Calculated properties

| compound | case | functional | remark | result |
|---|---|---|---|---|
| one Sn atom on free-standing monolayer h-BN with a divacancy | where it lands | r2SCAN+rVV10 | this method missed its lab check | distance from the sheet's mid-plane 1.45 Å |
| one Sc atom on a perfect GaS monolayer without a substrate | at the relaxed adatom position | r2SCAN+rVV10 | this method missed its lab check | distance from the sheet's mid-plane 4.14 Å |
| one Zr atom on a free-standing 1H-MoS2 monolayer with an S tetravacancy, two adjacent sites vacant in both the top and bottom faces | at the highest point of the minimum-energy path through the sheet | r2SCAN+rVV10 | - | distance from the sheet's mid-plane 0.49 Å; Bader charge of Zr 1.41 e; Hirshfeld magnetic moment of Zr 0.15 μB; total magnetization 2 μB; shortest Zr–Mo interatomic distance 2.26 Å; shortest Zr–S interatomic distance 2.56 Å |
| one Kr atom on free-standing graphene with a six-atom hole (one ring) | at the vdW adsorption minimum | r2SCAN+rVV10 | - | distance from the midplane of the sheet 2.38 Å; distance to the defect center projected onto the sheet plane 0.01 Å; Bader charge on Kr 0.00 e; minimum Kr(guest)–C(sheet) distance 3.77 Å; maximal single-atom displacement in the host sheet 0.02 Å; total spin moment M_s 0.00 μB |
| K adatom on free-standing 1H-WSe2 monolayer with a WSe_6 vacancy, one W removed with all six nearest Se | at the relaxed adatom position | r2SCAN+rVV10 | this method missed its lab check | distance from the sheet's mid-plane 2.35 Å |
| one Hf atom on free-standing pristine monolayer 1H-MoTe2 | at its deepest site | r2SCAN+rVV10 | - | distance from the sheet's mid-plane 0.00 Å; Bader charge of Hf 1.54 e; Hirshfeld magnetic moment of Hf 0.00 μB; total magnetization 0 μB; shortest Hf–Mo interatomic distance 2.60 Å; shortest Hf–Te interatomic distance 2.71 Å |
| one Ca atom on substrate-free monolayer 1H-TaS2 with one vacant Ta site | at the highest point of the minimum-energy path through the sheet | rev-vdW-DF2 | - | distance from the sheet's mid-plane 3.14 Å; Bader charge of Ca 1.44 e; Hirshfeld magnetic moment of Ca 0.01 μB; total magnetization 0.45 μB; shortest Ca–S interatomic distance 2.53 Å; energy cost of deforming the sheet 0.77 eV |
| one Zr atom on free-standing graphene with a six-atom hole (one ring) whose 6 rim atoms each carry one F | at the transition state for passing through | r2SCAN+rVV10 | - | distance from the sheet's mid-plane 1.91 Å; Bader charge of Zr 1.45 e; shortest Zr–C interatomic distance 2.08 Å; shortest Zr–F interatomic distance 2.09 Å; energy cost of deforming the sheet 2.29 eV |
| one Mn atom on free-standing pristine graphene, at 6% biaxial tension | at the highest point of the minimum-energy path through the sheet | r2SCAN+rVV10 | - | distance from the sheet's mid-plane 0.71 Å; Bader charge of Mn 1.13 e; Hirshfeld magnetic moment of Mn 2.78 μB; total magnetization 3 μB; shortest Mn–C interatomic distance 1.85 Å; energy cost of deforming the sheet 7.29 eV |
| Sn single atom + V_S(top) + V_S(bottom), same column, in free-standing 1H-MoS2 monolayer | at the highest point of the minimum-energy path through the sheet | r2SCAN+rVV10 | the top is a crossing of two electronic states | distance from the sheet's mid-plane 0.74 Å; Bader charge of Sn 0.17 e; shortest Sn–Mo interatomic distance 2.54 Å; energy cost of deforming the sheet 4.83 eV |
| isolated Ir atom on free-standing monolayer 1H-MoS2 containing a tilt grain boundary of misorientation angle 21.8° made of 5- and 7-membered rings with S-S homoelemental bonds | at the lowest-energy site | r2SCAN+rVV10 | - | distance from the sheet's mid-plane 0.00 Å; Bader charge of Ir 0.01 e; Hirshfeld magnetic moment of Ir 0.00 μB; total magnetization 1 μB; shortest Ir–S interatomic distance 2.28 Å; shortest Ir–Mo interatomic distance 2.69 Å |
| one Zn atom on free-standing pristine monolayer 1T-HfS2 | at the transition state for passing through | r2SCAN+rVV10 | - | distance from the sheet's mid-plane 0.08 Å; Bader charge of Zn 0.63 e; shortest Zn–S interatomic distance 2.13 Å; shortest Zn–Hf interatomic distance 2.52 Å; energy cost of deforming the sheet 3.89 eV |
| one In atom on free-standing pristine monolayer GaSe | at the transition state for passing through | r2SCAN+rVV10 | - | distance from the sheet's mid-plane 0.00 Å; Bader charge of In 0.41 e; Hirshfeld magnetic moment of In 0.25 μB; total magnetization 1 μB; shortest In–Se interatomic distance 2.70 Å; shortest In–Ga interatomic distance 2.71 Å |
| one rhodium atom on an unsupported 1T-PtSe2 monolayer with two selenium vacancies, one on each side, at the closest possible distance | at the highest point of the minimum-energy path through the sheet | r2SCAN+rVV10 | - | distance from the sheet's mid-plane 0.38 Å; Bader charge of Rh 0.22 e; Hirshfeld magnetic moment of Rh 0.83 μB; total magnetization 1 μB; shortest Rh–Pt interatomic distance 2.37 Å; shortest Rh–Se interatomic distance 2.77 Å |
| one Rh atom on free-standing pristine graphene, at 2% biaxial tension | at the transition state for passing through | r2SCAN+rVV10 | - | distance from the sheet's mid-plane 0.14 Å; Bader charge of Rh 0.48 e; Hirshfeld magnetic moment of Rh 0.09 μB; total magnetization 1 μB; shortest Rh–C interatomic distance 1.78 Å; energy cost of deforming the sheet 12.57 eV |
| one ruthenium atom on an unsupported 1T-PtS2 monolayer with two sulfur vacancies, one on each side, at the closest possible distance | at the relaxed adatom position | r2SCAN+rVV10 | this method missed its lab check | distance from the sheet's mid-plane 1.49 Å |
| single Ta atom on unsupported monolayer hexagonal BN with one B vacancy at 6% equibiaxial tensile strain | at the relaxed adatom position | r2SCAN+rVV10 | this method missed its lab check | distance from the sheet's mid-plane 0.36 Å |
| one K atom on free-standing monolayer 1H-MoS2 with a vacancy of one Mo and all its six S neighbours | where it lands | r2SCAN+rVV10 | this method missed its lab check | distance from the sheet's mid-plane 2.46 Å |
| one Cl atom on unsupported defective graphene (single C vacancy) | atom at the site where it lands | r2SCAN+rVV10 | - | distance from the midplane of the sheet 2.05 Å; Bader charge on Cl -0.18 e; magnetic moment in the PAW sphere of Cl 0.00 μB; minimum Cl(guest)–C(sheet) distance 1.72 Å; maximal single-atom displacement in the host sheet 1.05 Å; total spin moment M_s 1 μB |
| single W atom on free-standing pristine h-BN monolayer | at the highest point of the minimum-energy path through the sheet | r2SCAN+rVV10 | - | distance from the sheet's mid-plane 0.73 Å; Bader charge of W 1.13 e; Hirshfeld magnetic moment of W 0.14 μB; total magnetization 0 μB; shortest W–N interatomic distance 1.93 Å; shortest W–B interatomic distance 1.99 Å |
| one Zn atom on free-standing pristine monolayer 1H-WSe2 | where it lands | r2SCAN+rVV10 | this method missed its lab check | distance from the sheet's mid-plane 4.54 Å |
| Cr single atom + V_S(top) + V_S(bottom), same column, in free-standing 1H-NbS2 monolayer | at the relaxed adatom position | rev-vdW-DF2 | the same calculation in r2SCAN+rVV10 missed its lab check | distance from the sheet's mid-plane 2.03 Å |
| Ru on free-standing pristine 1L h-BN under +2% biaxial strain (tensile) | at the relaxed adatom position | r2SCAN+rVV10 | this method missed its lab check | distance from the sheet's mid-plane 1.77 Å |
| defect-free freestanding graphene with one O atom on it | saddle-point configuration for penetration | r2SCAN+rVV10 | bonds of the sheet break open | distance from the midplane of the sheet 0.00 Å; Bader charge on O -1.38 e; magnetic moment in the PAW sphere of O 0.00 μB; minimum O(guest)–C(sheet) distance 1.25 Å; maximal single-atom displacement in the host sheet 0.73 Å; substrate deformation energy 7.97 eV |
| Cr on free-standing pristine 1L h-BN under +4% biaxial strain (tensile) | at the highest point of the minimum-energy path through the sheet | r2SCAN+rVV10 | - | distance from the sheet's mid-plane 0.29 Å; Bader charge of Cr 1.31 e; Hirshfeld magnetic moment of Cr 3.16 μB; total magnetization 4 μB; shortest Cr–N interatomic distance 1.83 Å; shortest Cr–B interatomic distance 2.15 Å |
| one vanadium atom on an unsupported, defect-free monolayer of 1T-SnS2 | at the lowest-energy site | r2SCAN+rVV10 | - | distance from the sheet's mid-plane 0.06 Å; Bader charge of V 1.44 e; Hirshfeld magnetic moment of V 2.19 μB; total magnetization 3 μB; shortest V–S interatomic distance 2.44 Å; shortest V–Sn interatomic distance 3.07 Å |
| single Pd atom on freestanding monolayer h-BN with a divacancy | at the relaxed adatom position | r2SCAN+rVV10 | this method missed its lab check | distance from the sheet's mid-plane 0.78 Å |
| Ti single atom + V_S(top) + V_S(bottom), same column, in free-standing 1H-WS2 monolayer | at the highest point of the minimum-energy path through the sheet | r2SCAN+rVV10 | - | distance from the sheet's mid-plane 0.00 Å; Bader charge of Ti 1.14 e; Hirshfeld magnetic moment of Ti 0.00 μB; total magnetization 0 μB; shortest Ti–W interatomic distance 2.33 Å; shortest Ti–S interatomic distance 2.62 Å |
| Nb atom adsorbed on free-standing graphene containing a divacancy with 4 O-for-C substitutions around its edge | at the lowest-energy site | r2SCAN+rVV10 | a lower state that displaces an atom of the sheet isn't counted | distance from the sheet's mid-plane 0.01 Å; Bader charge of Nb 2.07 e; Hirshfeld magnetic moment of Nb 0.57 μB; total magnetization 1 μB; shortest Nb–O interatomic distance 1.98 Å; shortest Nb–C interatomic distance 2.00 Å |
| one Pd atom on free-standing graphene with a divacancy rebuilt as three pentagons and three heptagons | where it lands | r2SCAN+rVV10 | this method missed its lab check | distance from the sheet's mid-plane 1.98 Å |
| one He atom on free-standing pristine monolayer InSe | at the transition state for passing through | r2SCAN+rVV10 | - | distance from the midplane of the sheet 2.11 Å; Bader charge on He -0.08 e; minimum He(guest)–In(sheet) distance 2.50 Å; minimum He(guest)–Se(sheet) distance 2.50 Å; guest-induced pore widening (mean lateral shift of the nearest atoms away from the guest) 0.11 Å; maximal single-atom displacement in the host sheet 0.14 Å |
| Li on free-standing pristine 1L h-BN under +4% biaxial strain (tensile) | at the relaxed adatom position | r2SCAN+rVV10 | this method missed its lab check | distance from the sheet's mid-plane 2.45 Å |